We ran r2SCAN+rVV10 on a WSi2N4/MoS2 heterobilayer and found that its binding energy is 19.5 meV/Å², its spacing is 3.27 Å and its interface dipole is -0.153 eV.
When a ZnPS3/GeSe heterobilayer is calculated with r2SCAN+rVV10, the binding energy is 16.5 meV/Å², the spacing is 3.41 Å and the interface dipole is -0.0787 eV.
When a SnS2/GeH heterobilayer is calculated with r2SCAN+rVV10 (remark: unreliable, as it has next to no gap), the binding energy is 8.24 meV/Å², the spacing is 2.66 Å and the interface dipole is -0.0204 eV.
When a CaFI/BiTeI heterobilayer is calculated with r2SCAN+rVV10, the binding energy is 9.54 meV/Å², the spacing is 3.81 Å and the interface dipole is -0.0377 eV.
When MoS2 on GaS is calculated with r2SCAN+rVV10, the binding energy is 15.0 meV/Å², the spacing is 3.47 Å and the interface dipole is 0.0575 eV.
We ran r2SCAN+rVV10 on a ZrNI/MoxW1−xSe2 (x = 0.25) heterobilayer and found that its binding energy is 16.2 meV/Å², its spacing is 3.69 Å and its interface dipole is -0.0739 eV.
When a MoxW1−xTe2 (x = 0.5)/HfNBr heterobilayer is calculated with r2SCAN+rVV10, the binding energy is 15.2 meV/Å², the spacing is 3.68 Å and the interface dipole is 0.108 eV.
We ran r2SCAN+rVV10 on BiOBr on ZrSe2 and found that its binding energy is 11.9 meV/Å², its spacing is 3.45 Å and its interface dipole is -0.0689 eV.
When arsenene on Bi2Te2Se is calculated with r2SCAN+rVV10, the binding energy is 13.1 meV/Å², the spacing is 3.63 Å and the interface dipole is -0.00760 eV.
When an YOI/MoxW1−xTe2 (x = 0.25) heterobilayer is calculated with r2SCAN+rVV10, the binding energy is 13.3 meV/Å², the spacing is 3.88 Å and the interface dipole is -0.0786 eV.
We ran r2SCAN+rVV10 on a PtS2/ZrS3 heterobilayer and found that its binding energy is 16.1 meV/Å², its spacing is 3.34 Å and its interface dipole is 0.0868 eV.
When PtSe2 on Mo0.5W0.5Se2 is calculated with r2SCAN+rVV10, the binding energy is 15.9 meV/Å², the spacing is 3.50 Å and the interface dipole is 0.0545 eV.